Computed values

amorphous InGaZnO4 of low density (5.24 g/cm³), O atom (bonded to 2 In, 1 Ga and 1 Zn; 2.79 Å from the defect) at interstitial H (charge -1; as a hydroxyl; nearest metals In at 2.5 Å, In at 2.7 Å, Zn at 2.8 Å, In at 2.8 Å and In at 3.1 Å)
functional: r²SCAN
remark: not checked against measurements; a learned potential made the glass; metals trap two of the electrons, and in HSE06 such forms are almost never as stable as charge +1; includes a lasting rearrangement of the glass; without the cell's charged background, about 0.2 eV higher per unit of positive charge; with the core hole its sign may differ
initial-state O 1s binding-energy shift (relative to its element's mean in the defect-free film): 0.46 eV
initial-state O 1s binding-energy shift (relative to the same atom without the defect): 0.13 eV